DFT results

An ordered monolayer of the thiol C4H10S (R-SH → RS* + H*, R = butyl, H* on a surface anion) on hexagonal La$_{2}$O$_{3}$, clean (0001) surface (3.74 molecules/nm², 2 per cell) was studied in BEEF-vdW on rev-vdW-DF2 geometries (remark: this kind of calculation missed its lab check; such changes were mostly too negative; includes a rearrangement of the surface), where its work function change upon coating (vacuum level shift, no band bending) equals -0.33 eV.

An ordered monolayer of the thiol C4H10S (R-SH → RS* + H*, R = butyl, H* on a surface anion) on clean monoclinic ZrO$_{2}$($\bar{1}$11) (4.51 molecules/nm², 2 per cell) was studied in optB88-vdW on rev-vdW-DF2 geometries (remark: this kind of calculation missed its lab check; such changes were mostly too negative; protons moved, so the layer isn't quite the equation's product), where its work function change upon coating (vacuum level shift, no band bending) equals -1.38 eV.